{"formula": "gaseous Ni(acnac)2", "case": "acnac: 4-methylamino-3-penten-2-onato", "xc": "PBE0-D3(BJ)", "remark": "a ground state's spin is unsure", "Ni-N bond length (central atom to ligand) [Å]": 1.947, "Ni-O bond length (central atom to ligand) [Å]": 1.917, "intrinsic atomic orbital charge on the central Ni [e]": 1.26, "net atomic charge of the central nickel atom by Bader partitioning [e]": 1.24}
{"formula": "the gas-phase protolysis Ni(CH2CHCH2)Cp + N2H4 → Ni(CH2CHCH2)(NH2NH) + CpH", "xc": "ωB97X-D3(BJ)", "new Ni–N bond length in the first product [Å]": 1.85, "Ni–N Mayer bond order in the first product (new bond)": 1.30, "partial atomic charge (Hirshfeld) on Ni in product 1 [e]": 0.09, "length of the newly formed H–C bond in the second product [Å]": 1.11, "Mayer bond order of the new H-C bond in the second product": 0.92}
{"formula": "gaseous Ni(NMe2)2", "case": "name: bis(dimethylamido)nickel", "xc": "ωB97X-D3(BJ)", "remark": "a ground state's spin is unsure", "central atom–ligand distance d(Ni–N) [Å]": 1.791, "nitrogen–nickel–nitrogen angle [°]": 180}
{"formula": "gaseous Ni(iPr-amd)", "case": "name: (N,N'-diisopropylacetamidinato)nickel", "xc": "ωB97X-D3(BJ)", "central atom–ligand distance d(Ni–N) [Å]": 1.984, "nitrogen–nickel–nitrogen angle [°]": 68}
{"formula": "gas-phase ligand exchange Ni(CH2CHCH2)Cp + SiH3N(CH3)2 → Ni(N(CH3)2)Cp + SiH3CH2CHCH2", "xc": "ωB97X-D3(BJ)", "new Ni–N bond length in the first product [Å]": 1.79, "Ni–N Mayer bond order in the first product (new bond)": 1.02, "partial atomic charge (Hirshfeld) on Ni in product 1 [e]": 0.25, "length of the newly formed Si–C bond in the second product [Å]": 1.88, "Mayer bond order of the new Si-C bond in the second product": 1.03, "net charge on Si in the second product from Hirshfeld population analysis [e]": 0.31}